an extra Ge atom in amorphous sp²-bonded BN (q = +2, average of the lowest-energy sites of the cells) was studied in r²SCAN (remark: this method missed its lab check; the glass is a bond-switching model), where its minimum interatomic distance to Ge equals 1.89 Å.
Within r²SCAN, Si-site Ge impurity at the basal 30° Shockley partial dislocation with C core in hexagonal SiC [P6₃mc] (4H polytype, Burgers vector 1/3⟨1-100⟩, line along ⟨11-20⟩, glide plane (0001), core structure: glide set, with its core atoms paired along the line, one defect per 12.3 Å of line) is found to have a shortest bond length of Ge at the dislocation core in the 0 charge state of 1.98 Å, a Löwdin charge on Ge at the dislocation core in charge state 0 of 0.83 e, a distance r from the core center, most stable site, charge state 0 of 1.5 Å and an excess Voronoi volume, in the undecorated dislocation core, of the lowest-energy site for defect charge 0 of 11.6 %.